Computed values

Compound & Space group & Method & Result \\
\hline
Fr$_2$TeS$_2$ & No. 36 & DFT-PBEsol & elastic Debye temperature 124.3 K \\
V$_2$TiC$_2$ & No. 71 & r²SCAN-L & density of states within about 0.4 eV of the Fermi level 0.453 states/eV per atom \\